hcp Lu was studied in DFT (r2SCAN), where its second-order elastic constant C66 equals 32.6 GPa. When Lu (P63/mmc) is measured, the C66 is 28.5 GPa (hcp, single crystal, 147.4 K).